DFT results

At the MACE-MPA-0 (machine-learned potential) level, the (11-20) facet of rhombohedral S3 V2 (R-3c) (thickness t = 8.4 Å) shows a γ_surf of 0.73 J m-2. According to DFT (PBEsol), the (010) surface of W2GeSi3 (Immm) (11.9 Å film) has a γ_surf of 2.46 J m-2.